{"formula": "Ca2HfNbSb4", "sg": "P2/m, no. 10", "xc": "MACE-MPA-0 (machine-learned potential)", "arithmetic mean of the Voigt and Reuss shear moduli [GPa]": 28.93, "Young's modulus (Voigt–Reuss–Hill average) [GPa]": 73.49, "Poisson's ratio (Voigt–Reuss–Hill average)": 0.270, "speed of sound (longitudinal, polycrystalline) [km s⁻¹]": 3.788, "shear sound speed (polycrystalline) [km s⁻¹]": 2.125, "θD^el [K]": 234.2}
{"formula": "Hg3CdSe2Te2", "sg": "Pmm2, no. 25", "xc": "r2SCAN meta-GGA", "lowest ω_opt(Γ) (< 0 if imaginary) [1/cm]": 16.06}
{"formula": "Cs2K2BeBi2", "sg": "R-3m, no. 166", "xc": "DFT (PBEsol)", "formation enthalpy [eV/atom]": -0.26}
{"formula": "CsInTe2", "sg": "I-4m2, no. 119", "xc": "PET-OMat-S (machine-learned potential)", "c44 [GPa]": 10.22, "Poisson's ratio (Voigt–Reuss–Hill average)": 0.256, "speed of sound (longitudinal, polycrystalline) [km s⁻¹]": 2.602, "shear sound speed (polycrystalline) [km s⁻¹]": 1.490, "θD^el [K]": 141.8}